Simulation summary

We ran PBEsol on ZnSe [R3m] (on the lattice of ZnS) and found that its ε(0) is 8.6. Experiment gives unstrained ZnSe (zincblende, F-43m) a static permittivity of 9.2.